HoNi2Ge2 [I4/mmm] by r2SCAN → minimum Ni–Ge interatomic distance 2.33 Å, minimum Ho–Ge interatomic distance 3.11 Å
CH5N3 [P2_12_12_1, #19] by r2SCAN+rVV10 → effective hole mass parallel to a 4.0 m_e, hole effective mass along the b axis 4.9 m_e, hole eff. mass (c direction) 5.7 m_e
SrRu2B2 [I4/mmm] by r2SCAN → free-carrier plasma energy without interband screening 2.51 eV, minimum Drude plasma frequency over polarization directions 1.06 eV, first (lowest) plasmon energy 13.87 eV, solar absorptance of an opaque sample 62 %, luminous transmittance T_lum for a 10 nm thin film 42 %, width of the hyperbolic region 0.00 eV
Ta2NbIr [Ama2] by r2SCAN → orbital-resolved DOS at E_F for Ta 5d (eV⁻¹ per Ta atom) 0.32, orbital-resolved DOS at E_F for Nb 4d (eV⁻¹ per Nb atom) 0.42, orbital-resolved DOS at E_F for Ir 5d (eV⁻¹ per Ir atom) 0.23